First-principles data

When tetragonal AuAlSe2 in I-42d is calculated with DFT-LDA, the formation energy is -0.43 eV per atom.

We ran r2SCAN meta-GGA on cubic TaNi2In in Fm-3m and found that its formation energy is -0.19 eV per atom.

When monoclinic In2Al2N3Sb in Pm is calculated with HSE06 hybrid DFT, the formation energy is -0.23 eV per atom.

When monoclinic Ag3ZrF7 in Cm is calculated with r2SCAN+rVV10, the formation energy is -2.50 eV per atom.

We ran rSCAN on TiAuAl in F-43m and found that its formation energy is -0.50 eV per atom.

When tetragonal Mg4Bi2O in I4/mmm is calculated with HSE06 hybrid DFT, the formation energy is -0.93 eV per atom.

We ran HSE06 hybrid DFT on trigonal AuBiAs in P3m1 and found that its formation energy is 0.08 eV per atom.

We ran r2SCAN meta-GGA on Zr3TiO in Pm-3m and found that its formation energy is -1.17 eV per atom.

We ran r2SCAN+SOC on trigonal Cs2LiGaCl6 in P-3m1 (remark: doubtful: it includes the strain energy of another functional's geometry) and found that its formation energy is -1.91 eV per atom.

We ran SCAN on orthorhombic SnHfSi2O8 in Cmmm and found that its formation energy is -2.77 eV per atom.

We ran BEEF-vdW on trigonal W2Nb2CN in P3m1 and found that its formation energy is -0.28 eV per atom.

When cubic Cs2KCoH6 in Fm-3m is calculated with HSE06 hybrid DFT, the formation energy is -0.24 eV per atom.

When orthorhombic LiLu2O3H in Immm is calculated with HSE06 hybrid DFT, the formation energy is -2.63 eV per atom.

When trigonal Ti5VAl2C4 in P3m1 is calculated with SevenNet-l3i5 (machine-learned potential), the formation energy is -0.79 eV per atom.

When hexagonal ZnRh3 in P-6m2 is calculated with HSE06 hybrid DFT (remark: doubtful: it includes the strain energy of another functional's geometry), the formation energy is -0.14 eV per atom.

We ran DFT (PBEsol) on orthorhombic PbGe2S6 in Fdd2 and found that its formation energy is -0.23 eV per atom.

We ran PET-OMat-S (machine-learned potential) on hexagonal ZnZr3 in P-6m2 and found that its formation energy is -0.01 eV per atom.

When rhombohedral RbLaS2 in R3m is calculated with PET-MAD-S 1.6 (machine-learned potential), the formation energy is -2.21 eV per atom.

When tetragonal VAg in P4/nmm is calculated with revTPSS (remark: doubtful: it includes the strain energy of another functional's geometry), the formation energy is 0.22 eV per atom.

When orthorhombic Al5PAs2Sb2 in Imm2 is calculated with optB86b-vdW (remark: doubtful: it includes the strain energy of another functional's geometry), the formation energy is -0.35 eV per atom.

When monoclinic Hf2SnS4TeSe in Cm is calculated with r2SCAN meta-GGA (remark: doubtful: it includes the strain energy of another functional's geometry), the formation energy is -1.20 eV per atom.

When hexagonal NbNi6Al in P-6m2 is calculated with DFT (PBEsol), the formation energy is -0.37 eV per atom.

We ran PET-OMAD-S+D3(BJ) (machine-learned potential) on monoclinic HgGaAlTe2Se2 in C2 and found that its formation energy is -0.37 eV per atom.

We ran DFT (PBEsol) on hexagonal V4SiC2S in P-6m2 and found that its formation energy is -0.74 eV per atom.